Calculated properties

* RhH(PF3)4* dissociation to Rh(PF3)4* + H* on PF3/Rh(111) with 1.9 PF3 species/nm², in-plane cell area 1.57 nm²: rev-vdW-DF2 d(Rh–H) at the transition state for the bond being cleaved 2.41 Å, imaginary frequency of the transition state (magnitude, rigid slab) 386 1/cm, net Bader charge on the adsorbate in the activated complex -0.46 e, ZPE(TS) − ZPE(reactant state) -0.05 eV